{"formula": "Si(100)-(2×1), with one H on each dimer atom versus amorphous Si3N4 with 4.3 NH2 and 4.3 NH per nm²", "case": "initial uptake of Si2Cl6 with no inhibitor, under 10 Pa of precursor", "xc": "transition-state theory on rev-vdW-DF2//r²SCAN+rVV10 (no better than guessing on published processes)", "remark": "this method missed its lab check on sticking probabilities; first steps on ideal surfaces, not a film's selectivity; one patch of a glass that a learned potential made; the limits are for a further step that takes 1 s or no time; the slab has a lower form; this approach missed its lab check on selectivity", "lower bound of the common logarithm of the H-terminated Si to Si3N4 uptake-rate ratio at T = 250 °C": -14.8, "lower bound of the common logarithm of the H-terminated Si to Si3N4 uptake-rate ratio at T = 400 °C": -11.0, "lower bound of the common logarithm of the H-terminated Si to Si3N4 uptake-rate ratio at T = 550 °C": -8.6, "upper-bound log10 relative uptake rate on H-passivated Si with respect to Si3N4 at 250 °C": -11.7, "upper-bound log10 relative uptake rate on H-passivated Si with respect to Si3N4 at 400 °C": -8.6, "upper-bound log10 relative uptake rate on H-passivated Si with respect to Si3N4 at 550 °C": -6.7}